Crystal; Symmetry; System; Method; Remark; Result
NaLi₂AcP₂; P3̄m1; (0001)-plane biaxial strain: -3%; PBEsol; doubtful; "ε∞ (isotropic average) 10.95; static refractive index n(0) averaged over directions 3.308"
AlBP₂; R3m; under 4.5 GPa; TASK; -; calculated min. direct gap 2.368 eV
Cr₄NiGaS₈; F4̄3m; -; LDA; doubtful: it includes the strain energy of another functional's geometry; enthalpy of formation -0.7 eV/atom
half-Heusler ScPdSb; -; (001)-plane biaxial strain: +1.5%; HSE12; -; calculated min. direct gap 1.472 eV
β-MoB₂; R3̄m; -; PBEsol; -; near-Fermi-level density of states (DOS, window half-width ≈ 0.2 eV) 0.309 states/eV per atom
In5AlAs3P3; P3m1; -; LDA; -; volume 25 Å³/atom
KGaSnS₄; I4̄; -; PET-MAD-S 1.6 (machine-learned potential); -; "Hill shear modulus 10.95 GPa; Young's modulus (Voigt–Reuss–Hill average) 28.06 GPa; elastic stiffness constant C11 47.34 GPa; elastic stiffness constant C12 12.18 GPa; elastic stiffness constant C13 14.20 GPa; elastic stiffness constant C33 24.74 GPa"
Rb2Pb2STe2; C2/m; -; LDA; -; mh* (harmonic average over directions) 0.534 m_e
SrFeCoP₂; I4̄m2; -; r2SCAN; without LO-TO splitting; highest Γ-point phonon frequency 414 cm-1
TaW3Nb2; Cmm2; on the lattice of TaW3Mo2; PBEsol; -; "near-Fermi-level density of states (DOS, window half-width ≈ 0.2 eV) 0.619 states/eV per atom; polarization-averaged intraband plasma energy 7.094 eV; ⟨ρλ⟩ (orientational average) 7.487 10⁻¹⁶ Ω m²"
Nb2PtAu; P4/mmm; -; PBEsol; -; volume 16 Å³/atom
ScNiC₂; Amm2; at the lattice parameters of LaNiC₂; r2SCAN; -; "near-Fermi-level density of states (DOS, window half-width ≈ 0.2 eV) 0.367 states/eV per atom; average electron speed at the Fermi level 3.399 10⁵ m/s"
GaAl₂BAs₄; Amm2; -; PET-OMAD-S (machine-learned potential); without LO-TO splitting; highest Γ-point phonon frequency 532 cm-1
BaSr₂CaSe₄; Cmmm; (010)-plane biaxial strain: +1.5%; PET-OMAD-S (machine-learned potential); -; "energy relative to the unstrained structure 4.288 meV per atom; average in-plane stress (σxx + σyy)/2 (tensile > 0) 1.480 GPa"
SrMgS2O8; P-3m1; -; MACE-MPA-0 (machine-learned potential); without LO-TO splitting; highest Γ-point phonon frequency 1126 cm-1
Mg₂Cd₂SeS₃; P1; -; optPBE-vdW; -; calculated band gap 1.6 eV